Calculated properties

With HSE06 on r2SCAN+rVV10 geometries, we obtain for an SnS-type monolayer of GeS (at -4% biaxial strain, uniform polarization reversal at fixed lattice) (remark: not checked against measurements; not at this method's own saddle) an activation barrier for polarization switching of 461.23 meV per 4-atom cell. With DFT (PBEsol), we obtain for a single layer of SnS-type GeSe (at -2% strain along the armchair axis with the other axis held, uniform polarization reversal at fixed lattice) (remark: not checked against measurements) an activation barrier for polarization switching of 5.97 meV per 4-atom cell. With HSE06 on r2SCAN+rVV10 geometries, we obtain for an SnS-type monolayer of SnTe (at -2% strain along the armchair axis with the other axis held, uniform polarization reversal at fixed lattice) (remark: not checked against measurements; rough at this method's coarser settings; not at this method's own saddle) an activation barrier for polarization switching of 1.32 meV per 4-atom cell.